- OH-terminated α-cristobalite SiO₂(101) with 4.9 single Si-OH groups per nm², band of the bend of OH bonded to Ru and Si (one mode per cell) at the reacting site after the step O-Ru(C5H5)(CO)2* + H2O → O-Ru(OH)(CO)2* + CpH (earlier: RuCpEt(CO)2 binds at O-H and loses Et as C2H6), slab model with a cell area of 1.6 nm²: PBEsol (remark: such values missed their lab check in r2SCAN+rVV10; the product may have lower forms) wave number (harmonic) 1048 cm⁻¹
- missing Si atom close to the Si₄O₅N₂/Si(001) heterointerface, in Si, 3.4 Å from interface 1, site coordinated by 4 Si, EF at the Si VBM, chemical potential referenced to Si: HSE06 (remark: one site in one model; the defect moves or rebonds away from this site; not checked against measurements) formation energy, charge state -3 7.55 eV